Calculated properties

rhombohedral Hf2PdTe3Se3 (R3, rhombohedral) by revTPSS → calculated smallest direct gap 0.558 eV
trigonal niobium gallium fluoride NbGaF6 (P312, trigonal), ε_biax = +0.8% in the (0001) plane by HSE06 hybrid DFT → calculated smallest direct gap 4.299 eV
wurtzite zinc sulphide (P6_3mc, hexagonal), ε_[1-100] = -4.5%, uniaxial by HSE06 hybrid DFT → calculated smallest direct gap 3.316 eV; vs experimental value: unstrained ZnS (2H, P63mc): band gap = 3.91 eV (2 K, gap at Gamma)
cubic Cs2NaAsF6 (Fm-3m, cubic) by DD-RSH-CAM → calculated smallest direct gap 8.484 eV
SnBr2 (C2/m) by HSE06 hybrid DFT → calculated smallest direct gap 2.746 eV; vs experimental value: SnBr2 (Pnma): band gap = 3.4 eV
löllingite (iron diarsenide), under an applied pressure of 8 GPa by HSE06 hybrid DFT (remark: doubtful: the k-points may have missed a band edge, or a crossing of bands) → calculated smallest direct gap 1.710 eV
trigonal scandium indium aluminum nitride Sc2InAlN4 (P3m1, trigonal), lattice fixed to that of Sc2GaAlN4 by HSE06 hybrid DFT → calculated smallest direct gap 3.176 eV
tetragonal LuScCu2O2Te2 (P4mm, tetragonal) by DFT (PBEsol) → calculated smallest direct gap 1.278 eV
Hg5S2Te3 (I-4m2) by HISS → calculated smallest direct gap 0.175 eV
monoclinic Rb2ZrCl2I4 (C2/m, monoclinic), ε_biax = +1.5% in the (001) plane by DD-r2SCANH+SOC → calculated smallest direct gap 4.130 eV
orthorhombic Ga2S2Se (Imm2, orthorhombic) by r2SCAN meta-GGA → calculated smallest direct gap 1.260 eV
rhombohedral Sn2HfSiO6 (R3, rhombohedral), ε_biax = -2% in the (0001) plane by evGW0@r2SCAN → calculated smallest direct gap 4.830 eV